First-principles data

hydroxylated anatase TiO2 (001) facet with 4.7 singly coordinated OH groups per nm², Ti atom (in Br3Ti; bonded to 3 Br, and to 2 O of the surface) of the adsorbed product of the step O-H* + TiBr4 → O-TiBr3* + HBr, coverage 0.78 per nm² | r2SCAN ΔSCF on r2SCAN+rVV10 geometries (remark: its lab check passed, but had no case like this; the real surface's full reconstruction is left out; its calibration, in a metal, may not carry over; the product may have lower forms; less sure for a transition metal in a compound) | Ti 2p3/2 core ionization energy (relative to the vacuum level of the surface with no adsorbate, calibrated using one experimental peak): 463.02 eV
clean TiN(100), surface Ti atom (bonded to 5 N, and to N of the adsorbate; 0.1 Å above the adsorbate-free surface's top heavy atom; one of 4 alike) beside the adsorbed product of the step Hf(NMe2)3* → Hf(NMe2)2* + NMe2* (earlier: Hf(NMe2)4 dissociates at its bond to NMe2), coverage 0.86 per nm² | r2SCAN ΔSCF on r2SCAN+rVV10 geometries (remark: its lab check passed, but had no case like this; the program warned about the relaxation's electronic state; its calibration, in a metal, may not carry over; the product may have lower forms) | Ti 2p3/2 binding energy (referenced to the Fermi level, calibrated to one measured line): 454.86 eV
bare C54-TiSi2(001), surface Ti atom (bonded to 8 Si, and to Cl of the adsorbate; 0.1 Å above the adsorbate-free surface's top heavy atom; one of 2 alike) beside intact adsorbed MoOCl4, coverage 0.64 per nm² | RPBE ΔSCF on r2SCAN+rVV10 geometries (remark: its lab check passed, but had no case like this; the thin slab distorts; the surface is metastable, as it has a lower form; partly dissociated, with a bond stretched by over 18%; its calibration, in a metal, may not carry over; at best metastable, as a reacted form is lower) | Ti 2p3/2 binding energy (referenced to the Fermi level, calibrated to one measured line): 453.97 eV